With r2SCAN+rVV10, we obtain for a freestanding ZrO2 membrane with (101) faces and 8 cation layers, derived from the polar oIII polymorph (Pca2_1) (polar c axis, +1.5% in-plane biaxial strain, unpassivated) (remark: not checked against measurements; it may have no barrier to the lower form; only metastable) a distance between cation planes 6 and 7, counting from the positively polarised side of 1.772 Å.